Computed values

Compound & Case & Theory & Remark & Interatomic distance between bonded Ge and F atoms [Å] & Ge(adsorbate)-O(surface) bond distance [Å] & Height h above the top non-H atom of the adsorbate-free slab [Å] \\
\hline
α-cristobalite SiO2(101) with 4.9 single silanols per nm² & Ge atom (in F3Ge; bonded to 3 F, and to O of the surface) of reacted GeF4 (split into F3GeHO (with OH from the slab, with no bond to the surface) and F (on Si)), coverage 0.61 per nm² & r2SCAN+rVV10 & other products may be lower & 1.70 & 1.73 & 2.4 \\